Computed values

Crystal, Symmetry, Case, Functional, Remark, Result, experiment
MgNb2S4, Imm2, under 4 GPa, DFT (LDA), -, volume per atom 17.1 Å^3/atom, -
CuVO3, Im-3, -0.8% biaxial strain in the (111) plane, MACE-MPA-0 (machine-learned potential), "doubtful: the cells may differ in a second way, such as a distortion that only some of them made, so their differences needn't come from the stated change", volume per atom 10.0 Å^3/atom, -
Mg2Sc2Li, I4/mmm, -, DFT-PBEsol, -, crystallographic density Dx 2.226 g/cm^3; average nearest-neighbour interatomic distance 2.987 Å; cell parameter a 3.404 Å; unit-cell parameter c 18.73 Å; mean bond length between the Li site and its 8 nearest neighbours 2.929 Å, -
CCl3F3Ge, C2/m, -, HSE06+D3(BJ), doubtful, electron band mass 2.25 m₀, -
Sc2WMo, P4mm, -, MACE-MPA-0 (machine-learned potential), -, C44 50.83 GPa; isotropic Poisson ratio (VRH) 0.266; aggregate compressional wave velocity VP 4.471 km s⁻¹; polycrystalline shear wave velocity 2.525 km s⁻¹; θD from the mean sound velocity 312.3 K, -
In4N2PAs, Amm2, -, PET-MAD-S 1.6 (machine-learned potential), -, formation energy -0.08 eV atom⁻¹, -
PbGe4O9, C2, +3.6% uniaxial strain along [100], G0W0+BSE, "doubtful: the k-points may have missed a band edge, or a crossing of bands", lowest dipole-allowed exciton energy 4.724 eV; n(589 nm) with excitonic effects 2.038, "unstrained PbGe4O9 (otjisumeite): refractive index 1.943 (single crystal, at 589 nm, greatest principal value)"
Au5Sn, R32, +1.5% shear strain between [0001] and [1-100], DFT-PBEsol, doubtful, energy difference ΔE with respect to the unstrained lattice 0.437 meV atom⁻¹, -
HgRhSi2, P4/nmm, -, DFT-PBEsol, -, volume per atom 16.0 Å^3/atom, -
Ge2TeSe6, C2/m, -0.8% biaxial strain in the (010) plane, r²SCAN+rVV10, -, maximum first-shell Te–neighbour separation r_max 2.769 Å; (010) out-of-plane strain 0.359 %, -
Lu2SbO2, I4/mmm, -, SOGGA, -, formation energy -2.67 eV atom⁻¹, -
VCu7Ge2, I4/mmm, -, MACE-MPA-0 (machine-learned potential), -, min. optical phonon freq. at Γ (imag. as negative) 70.84 cm^-1, -
Ta12RhAuSb2, Pmm2, biaxially strained by +1.6% in the (001) plane, MS-B86bl, -, DOS within ~0.4 eV of EF 0.830 states/eV per atom, -
CsTlSe, P4/nmm, -, SevenNet-0 (machine-learned potential), doubtful: it relaxed to a cell whose proportions differ from the given one's by over 8%; without LO-TO splitting, highest-frequency Γ mode without LO–TO splitting 112 cm^-1, -
PbSiC2, Pmm2, -, rev-vdW-DF2, -, volume per atom 15.7 Å^3/atom, -
Ru2IrO6, P-3m1, -, MACE-MPA-0 (machine-learned potential), -, min. optical phonon freq. at Γ (imag. as negative) 122.7 cm^-1, -